Calculated properties

Q: What does ωB97X-D3(BJ) give for gaseous GeCl3(OSiMe3) (name: trichloro(trimethylsiloxy)germane)?
A: The shortest Ge-Cl distance (center to ligand) is 2.109 Å, the longest Ge-Cl distance (center to ligand) is 2.123 Å, the Ge-O distance is 1.720 Å, the smallest Cl-Ge-Cl angle is 108 degrees, the largest Cl-Ge-Cl angle is 109 degrees and the smallest Cl-Ge-O angle is 109 degrees.

Task: estimate the ωB97X-D3(BJ) result for gaseous GeCl3(OiPr)⁻ (doublet, anion of: trichloro(isopropoxy)germane).
Answer: shortest Ge-Cl distance (center to ligand) 2.245 Å, longest Ge-Cl distance (center to ligand) 2.388 Å, Ge-O distance 1.791 Å, smallest Cl-Ge-Cl angle 100 degrees, largest Cl-Ge-Cl angle 150 degrees and smallest Cl-Ge-O angle 95 degrees

Q: What does ωB97X-D3(BJ) give for gaseous GeCl3(NH2)⁻ (doublet, anion of: aminotrichlorogermane)?
A: The shortest Ge-Cl distance (center to ligand) is 2.252 Å, the longest Ge-Cl distance (center to ligand) is 2.363 Å, the Ge-N distance is 1.848 Å, the smallest Cl-Ge-Cl angle is 99 degrees, the largest Cl-Ge-Cl angle is 157 degrees and the smallest Cl-Ge-N angle is 94 degrees.

Q: What does ωB97X-D3(BJ) give for gaseous GeCl4(PMe3) (name: tetrachloro(trimethylphosphine)germanium)?
A: The shortest Ge-Cl distance (center to ligand) is 2.183 Å, the longest Ge-Cl distance (center to ligand) is 2.193 Å, the Ge-P distance is 2.419 Å, the smallest Cl-Ge-Cl angle is 94 degrees, the largest Cl-Ge-Cl angle is 120 degrees and the smallest Cl-Ge-P angle is 86 degrees.